Crystal; System; Functional; Remark; 1σ dispersion of the change in X-ray absorption centroid position at the oxygen K edge over 35 sites [eV]; Shift in the centre of gravity of the O K-edge absorption with respect to the same atom in the absence of the defect, mean across the 3 sites with 1 Ga and 2 Zn bonded neighbours [eV]; Shift in the centre of gravity of the O K-edge absorption with respect to the same atom in the absence of the defect, mean across the 5 sites with 1 Ga and 3 Zn bonded neighbours [eV]; Shift in the centre of gravity of the O K-edge absorption with respect to the same atom in the absence of the defect, mean across the 3 sites with 2 In and 2 Zn bonded neighbours [eV]; Mean change in the first moment of the O K-edge absorption spectrum of each atom on introducing the defect, over the 3 O atoms bonded to 1 In, 1 Ga and 1 Zn [eV]; Mean change in the first moment of the O K-edge absorption spectrum of each atom on introducing the defect, over the 5 O atoms bonded to 1 In, 1 Ga and 2 Zn [eV]
a-In–Ga–Zn–O with cation ratio In:Ga:Zn = 1:1:2; O atom (of those within 4 Å) whose 1s level changes most at an O vacancy (charge +2); r2SCAN with a full core hole; "such values missed their lab check; a learned potential made the glass; some sites aren't minima in HSE06; most sites include a lasting rearrangement of the glass"; 0.24; 0.08; -0.16; -0.14; 0.07; 0.09